Q: What does r2SCAN with HSE06 band edges give for oxygen substituting for phosphorus in Ga$_{8}$As$_{7}$P (F$\bar{4}$3m) (in the growth regime where the defect forms most readily)?
A: The formation energy with Fermi level at valence band top (charge +1) is 1.83 eV, the formation energy with Fermi level at valence band top (charge 0) is 2.56 eV and the formation energy with Fermi level at valence band top (charge -1) is 3.57 eV.

Task: estimate the r²SCAN result for the SrRu$_{2}$SiP (101) surface (I4mm) (outermost layer P, subsurface Ru).
Answer: work function 4.34 eV

Q: What does HSE give for a tellurium monovacancy in Zn$_{3}$TeS$_{2}$ (Cc)?
A: The transition level above valence band (+2/0) is 1.30 eV and the transition level below conduction band (+2/0) is 1.28 eV.

Q: What does HSE give for the (10-2) surface of delta′-SrSiO3 (P21/c) (ending in O (out of SrO) over Sr (out of SrO) and Si, from the bulk band edges)?
A: The ionization potential is 6.41 eV.